Simulation summary

## ordered Cd0.6Zn0.4S (space group Cm, No. 8)
PET-OMAD-S (machine-learned potential) results
energy of formation: -0.7 eV/atom

## PtPdSe3Te (space group P21)
PET-OMat-S (machine-learned potential) results
remark: doubtful: it includes the strain energy of another functional's geometry
energy of formation: -0.2 eV/atom

## Ge4Si2Ta3 (space group C222, No. 21), (001) slab, 20.0 Å thick
DFT-PBE results
density of states within about 0.2 eV of the Fermi level: 0.551 states/eV per atom

## rock-salt AlAs (space group Fm-3m), neutral Al vacancy, 54-atom cell
DFT-r2SCAN results
mean outward shift of the defect site's first shell of neighbours: 0.083 Å
largest shift of a host atom: 0.083 Å

## La4Ti5Te3O24 (space group P1)
B3LYP results
calculated widest gap near the Fermi level: 3.194 eV
calculated gap between filled and empty levels: 3.194 eV

## aluminum indium gallium oxide Al2InGaO6 (space group R3, No. 146), neutral In(Al) center (site 1 of 2), 40 atoms per supercell
DFT-r2SCAN results
mean outward shift of the defect site's first shell of neighbours: 0.163 Å
largest shift of a host atom: 0.195 Å

## silver(III) oxide (Ag2O3) (space group Fdd2, No. 43), (010) slab, 12.8 Å thick
DFT-PBEsol results
electron affinity: 6.4 eV

## cubic perovskite CsCdF3 (space group Pm-3m)
HSEsol results
calculated widest gap near the Fermi level: 5.250 eV
calculated gap between filled and empty levels: 5.250 eV

## α-silicon nitride, C(N) center (site 2 of 4), sublattice concentration 1/16
RPBE results
remark: doubtful
net spin moment of the cell: 0.500 μB
largest spin moment on one atom: 0.272 μB

## yttrium orthoaluminate (YAlO3) (space group R-3c, No. 167)
GW (G0W0@PBE) results
calculated band gap: 7.2 eV

## B3CTa8 (space group P422, No. 89)
TPSS results
remark: doubtful: it includes the strain energy of another functional's geometry
energy of formation: -0.5 eV/atom

## ordered Sn0.5Ge0.5Se (space group Pmc21, No. 26), atomically thin sheet, 1L
rev-vdW-DF2 results
cleavage energy: 0.5 J/m2